First-principles data

At the RPBE level, cubic LiPdPt6(111) surface (space group Fm-3m, cubic) (remark: on the LiPt3 side of (111), nearest to Pt) shows a barrier to splitting gaseous O2 in RPBE of 0.03 eV.
At the DFT-r2SCAN level, monoclinic Sc15CoGe32 (space group Cm, monoclinic) shows a magnetic moment of 0.0 μB per atom.